At the r2SCAN+rVV10 level, the band of the bend of OH bonded to Si (mixed with the Si-O stretch of OH bonded to Si; motion of the slab's own bonds; 3 modes per cell) at the reacting site after the step O-H* + HfI4 → O-HfI3* + HI on α-cristobalite SiO₂(101) surface with 4.9 single silanol groups per nm² (cell area 1.6 nm²) (remark: not checked against measurements; the product may have lower forms; less sure, as it couples to atoms that were held) shows an out-of-plane IR intensity per cell of 150 km/mol.